Simulation summary

RbNa3Li12Si4O16 [I4/m] by r2SCAN => Si–O nearest-neighbor distance 1.63 Å, Li–O nearest-neighbor distance 1.88 Å, Na–O nearest-neighbor distance 2.45 Å, Rb–O nearest-neighbor distance 2.92 Å
MgMnSe2 [P-4m2] by r²SCAN+rVV10 => Mn–Se nearest-neighbor distance 2.53 Å, Mg–Se nearest-neighbor distance 2.56 Å